Task: estimate the r2SCAN result for tetragonal Ga4 Hf1 V2 (0 0 1) (space group I4/mmm).
Answer: work function 3.8 eV

Task: estimate the r2SCAN result for monoclinic Ge5 Rh3 Tm2 (0 1 0) (space group C2/c).
Answer: work function 4.2 eV